PbTaO3 (Pm-3m) was studied in LDA (VWN), where its electronic DOS in a window of about ±0.2 eV centered on the Fermi energy equals 0.427 states/eV per atom.
Within DFT-LDA, 1T-TiS2 (P-3m1) (+2% uniaxial strain along [11-20]) is found to have an electronic DOS in a window of about ±0.2 eV centered on the Fermi energy of 0.228 states/eV per atom, an avg. Fermi velocity vF of 3.629 10⁵ m/s, an energy relative to the unstrained structure of 2.978 meV atom⁻¹ and a uniaxial stress (tension positive) of 2.800 GPa.
Within hybrid DFT (HSE06), Y₂Zn₆In (P-3m1, trigonal) is found to have an electronic DOS in a window of about ±0.2 eV centered on the Fermi energy of 0.492 states/eV per atom.
Within DFT (PBEsol), TaZrCN (Pmm2) is found to have an electronic DOS in a window of about ±0.2 eV centered on the Fermi energy of 0.244 states/eV per atom, a GH of 165.8 GPa, a Young's modulus (Voigt–Reuss–Hill average) of 419.3 GPa, a Poisson's ratio νH in the Hill approximation of 0.264, a polycrystalline longitudinal sound velocity of 6.890 km/s and a transverse wave speed cT in a polycrystalline solid of 3.900 km/s.
LaPtGe2As (I4mm) was studied in DFT (PBEsol), where its electronic DOS in a window of about ±0.2 eV centered on the Fermi energy equals 0.331 states/eV per atom, its GH equals 35.76 GPa, its Young's modulus (Voigt–Reuss–Hill average) equals 96.38 GPa, its second-order elastic constant C11 equals 187.3 GPa, its second-order elastic constant C12 equals 51.76 GPa and its second-order elastic constant C13 equals 81.52 GPa.
Ir₅Cu (P4/mmm, tetragonal) was studied in LDA (VWN), where its electronic DOS in a window of about ±0.2 eV centered on the Fermi energy equals 0.944 states/eV per atom.
Within revTPSS, TiNb₃ (Fm-3m, cubic) (in the TiW₃ lattice) is found to have an electronic DOS in a window of about ±0.2 eV centered on the Fermi energy of 1.640 states/eV per atom and an avg. Fermi velocity vF of 4.434 10⁵ m/s.
Within hybrid DFT (HSE06), In₃P₂As (P-3m1, trigonal) (-1% axial strain in the [0001] direction) is found to have an electronic DOS in a window of about ±0.2 eV centered on the Fermi energy of 0.385 states/eV per atom.
Within hybrid DFT (HSE06), MoGeO2 (C2/m) (remark: doubtful) is found to have an electronic DOS in a window of about ±0.2 eV centered on the Fermi energy of 0.274 states/eV per atom.
Within HSEsol, Sr₂IrRuFe₂Ge₄ (C222, orthorhombic) is found to have an electronic DOS in a window of about ±0.2 eV centered on the Fermi energy of 0.329 states/eV per atom, a spin polarisation near the Fermi level of 23.40 % and a maximum spin magnetic moment on a single atom of 3.141 μB.
Ba₃MgN (Pm-3m, cubic) was studied in WC, where its electronic DOS in a window of about ±0.2 eV centered on the Fermi energy equals 1.020 states/eV per atom.
Within MN15-L, WRh (Pmma, orthorhombic) is found to have an electronic DOS in a window of about ±0.2 eV centered on the Fermi energy of 0.709 states/eV per atom and an avg. Fermi velocity vF of 5.467 10⁵ m/s.